Calculated properties

When hexagonal Sr3GaN3 [#176] is calculated with r²SCAN, the elastic constant C44 is 38.63 GPa, the Poisson's ratio (Hill average) is 0.246, the longitudinal speed of sound in a polycrystal is 5.134 km/s, the transverse speed of sound in a polycrystal is 2.980 km/s and the elastic Debye temperature is 367.9 K.
When Y substituting for Zr (site 1 of 3) in HfZr3S8 [Pm] (1 in 6) is calculated with PET-OMAD-S (machine-learned potential), the substitution energy is -0.01 eV.
When the (010) face of orthorhombic Ti2PtNiSi2 [#26] (21.7 Å thin film) is calculated with GGA-PBE, the surface energy is 2.41 J/m2.
When orthorhombic MgZnSiS4 [#74] is calculated with MACE-MPA-0 (machine-learned potential), the elastic Debye temperature is 374.0 K.